Calculations on an Sb atom dissolved interstitially in amorphous Ta75Si25 (largest interstitial voids as initial sites, relaxed, arithmetic mean over sites) with RPBE on r²SCAN geometries (remark: the same calculation in r2SCAN missed its lab check; a learned potential made the glass; other atoms move most in some hops; single hops understate the barrier to diffusion) yield a single-hop diffusion barrier, easiest hop of 1.35 eV and a saddle-point energy of the lowest-barrier hop relative to bulk Sb of 3.39 eV.

With r²SCAN, we obtain for an Pt atom dissolved interstitially in amorphous NbN (largest interstitial voids as initial sites, relaxed, arithmetic mean over sites) (remark: this method missed its lab check; a learned potential made the glass; other atoms move most in some hops; the glass settled further at some sites; some hops don't start from their lowest state; single hops understate the barrier to diffusion) a single-hop diffusion barrier, easiest hop of 1.71 eV and a saddle-point energy of the lowest-barrier hop relative to bulk Pt of 2.35 eV.

With RPBE on r²SCAN geometries, we obtain for an Mg atom dissolved interstitially in amorphous MoN (largest interstitial voids as initial sites, relaxed, arithmetic mean over sites) (remark: the same calculation in r2SCAN missed its lab check; a learned potential made the glass; the glass settled further at some sites; single hops understate the barrier to diffusion) a single-hop diffusion barrier, easiest hop of 1.38 eV and a saddle-point energy of the lowest-barrier hop relative to bulk Mg of 0.82 eV.

With RPBE on r²SCAN geometries, we obtain for an Si atom dissolved interstitially in amorphous Ru46W28N26 (largest interstitial voids as initial sites, relaxed, arithmetic mean over sites) (remark: the same calculation in r2SCAN missed its lab check; a learned potential made the glass; the glass settled further at some sites; single hops understate the barrier to diffusion) a single-hop diffusion barrier, easiest hop of 1.23 eV and a saddle-point energy of the lowest-barrier hop relative to bulk Si of 0.79 eV.

With RPBE on r²SCAN geometries, we obtain for an In atom dissolved interstitially in amorphous Ni50Ta50 (largest interstitial voids as initial sites, relaxed, arithmetic mean over sites) (remark: the same calculation in r2SCAN missed its lab check; a learned potential made the glass; single hops understate the barrier to diffusion) a single-hop diffusion barrier, easiest hop of 1.66 eV.

Calculations on an V atom dissolved interstitially in amorphous Ta40W35Si25 (largest interstitial voids as initial sites, relaxed, arithmetic mean over sites) with RPBE on r²SCAN geometries (remark: the same calculation in r2SCAN missed its lab check; a learned potential made the glass; other atoms move most in some hops; the glass settled further at some sites; single hops understate the barrier to diffusion) yield a single-hop diffusion barrier, easiest hop of 1.20 eV and a saddle-point energy of the lowest-barrier hop relative to bulk V of 1.77 eV.

With r²SCAN, we obtain for an V atom dissolved interstitially in amorphous Ru46W28N26 (largest interstitial voids as initial sites, relaxed, arithmetic mean over sites) (remark: this method missed its lab check; a learned potential made the glass; some hops end in hardly any well; the glass settled further at some sites; single hops understate the barrier to diffusion) a single-hop diffusion barrier, easiest hop of 1.09 eV and a saddle-point energy of the lowest-barrier hop relative to bulk V of 0.09 eV.

Calculations on an Na atom dissolved interstitially in amorphous Ni50Ta50 (largest interstitial voids as initial sites, relaxed, arithmetic mean over sites) with r²SCAN (remark: this method missed its lab check; a learned potential made the glass; single hops understate the barrier to diffusion) yield a single-hop diffusion barrier, easiest hop of 1.77 eV.